Computed values

* amorphous Al2O3 with 7.2 OH per nm², reaction C5H9O2* + H* → tBuCOOH at a full inhibitor layer of pivalic acid (bound by tBuCOOH + OH* → C5H9O2* + H2O; 3.6 per nm²), 1.11 nm² cell: transition-state theory on r2SCAN+rVV10 (remark: this method missed its lab check on layers' densities and losses; one patch of a glass that a learned potential made; the slab has a lower form) log10 of the first-order rate constant for desorption of the gaseous product in s⁻¹ at 250 °C 8.3
* Si(100)-(2×1), with one H on each dimer atom, etch step (*Si)2(*SiH)SnH + HCl(g) → (*Si)2SnHCl + *SiH2 (HCl breaking the Sn-Si dimer bond; Sn in place of the reacting Si atom), 1.18 nm² cell: transition-state theory on RPBE//r2SCAN+rVV10 (remark: r2SCAN+rVV10 missed its lab check on barriers) log₁₀ of the barrier-crossing rate (s⁻¹ per free site) from the gas phase at 25 °C and 1 Torr -20.0, log₁₀ of the barrier-crossing rate (s⁻¹ per free site) from the gas phase at 250 °C and 1 Torr -10.0, log₁₀ of the barrier-crossing rate (s⁻¹ per free site) from the gas phase at 600 °C and 1 Torr -4.5
* non-crystalline In–Ga–Zn oxide with [In]:[Ga]:[Zn] = 1:1:4, O atom (bonded to 1 In and 3 Zn; to 3 Zn without the defect; 3.99 Å from the defect) at an O vacancy (charge +2; the missing O was bonded to 1 In, 1 Ga and 2 Zn; nearest metals Ga at 2.0 Å, Zn at 2.1 Å, Zn at 2.6 Å, In at 2.7 Å and Zn at 3.2 Å): r2SCAN (remark: not checked against measurements; a learned potential made the glass; includes a lasting rearrangement of the glass; without the cell's charged background, about 0.2 eV higher per unit of positive charge; with the core hole its sign may differ) initial-state O 1s core-level binding energy shift relative to the O average in the defect-free film -0.10 eV, initial-state O 1s core-level binding energy shift relative to the same atom in the defect-free structure 0.19 eV
* gas-phase reaction FeCpEt(CO)2 → FeCp(CO)2 + Et: ωB97M-V//PBE0-D3(BJ) (remark: unsure, as CCSD(T) disagrees) bond dissociation enthalpy (BDE) at 298 K 166.9 kJ mol⁻¹, ΔGr at 298 K and 1 bar 106 kJ mol⁻¹, ΔGr at 500 K and 1 bar 64 kJ mol⁻¹, ΔGr at 700 K and 1 bar 23 kJ mol⁻¹
* the gas-phase dissociation YCl3(OH2) → YCl3 + H2O: r2SCAN-D4//ωB97X-D3(BJ) (remark: not checked against measurements) bond dissociation energy (BDE) at 0 K 1.17 eV
* SiH2F2* → SiH2F* + F* on the Si-terminated tetragonal MoSi2(112) surface: rev-vdW-DF2 (remark: not checked against measurements) reaction energy at infinite separation of the adsorbed species -0.88 eV
* rutile TiO2 with 1 Mg for Ti and 1 O vacancy in 8 formula units, lowest arrangement found, (101) film clamped to the lattice of RuO2, space group P1, the ideal rutile cell's axes: PBEsol on r2SCAN+rVV10 geometries (remark: this method missed its lab check; for one orientation of the dopants) optical dielectric constant ε_opt (E ∥ a) 6.24, ion-clamped dielectric constant along b 6.07, c-axis electronic dielectric constant 6.87
* gaseous ZrEt, name: ethylzirconium: ωB97M-V//ωB97X-D3(BJ) (remark: a ground state's spin is unsure) change in cation energy upon geometry optimization from the neutral structure (cation rearranges) -0.34 eV, change in anion energy upon geometry optimization from the neutral structure -0.07 eV